Calculations on BeBa₂Te₃ in Pnma with DFT (r2SCAN) yield a calculated density of 5.26 g cm⁻³, a decomposition energy (negative if stable) of 70 meV/atom and a cohesive energy Ec of 3.95 eV per atom.
Calculations on Si₃P₄ in C2/m with DFT (r2SCAN) yield a calculated density of 2.10 g cm⁻³, a decomposition energy (negative if stable) of 48 meV/atom and a cohesive energy Ec of 4.06 eV per atom.
With DFT (r2SCAN), we obtain for Ga₂FeMn₅ in P4̄m2 a calculated density of 7.46 g cm⁻³, a decomposition energy (negative if stable) of 21 meV/atom, a cohesive energy Ec of 3.45 eV per atom and a DOS at EF of 0.45 per eV per atom.
With DFT (r2SCAN), we obtain for Zr₆CN₅ in P3̄1m a calculated density of 7.12 g cm⁻³, a decomposition energy (negative if stable) of 93 meV/atom, a cohesive energy Ec of 7.20 eV per atom and a DOS at EF of 0.24 per eV per atom.